Computed values

monoclinic Cs₅H₃F₂ [C2/m], -2.4% (001) biaxial strain / PBE0-1/3 / calculated band gap E_g 5.15 eV
hexagonal ScSi₂ [P6/mmm] / DFT-HSE06 / calculated band gap E_g 0.00 eV
tetragonal Y₂NiGa [P4/mmm] / rMS-RPBEl / calculated band gap E_g 0.00 eV
YbNi4Cd [F-43m] / r²SCAN+SOC / calculated band gap E_g 0.00 eV